Computed values

In4ZrTe4 in P-1, triclinic (+2% uniaxial strain along [001], other dimensions held) was studied in DFT-PBEsol, where its mean distance to the closest neighbouring atom equals 3.000 Å, its shortest In–X distance (X in the first shell) equals 3.097 Å and its longest In bond length in the first coordination shell equals 3.966 Å.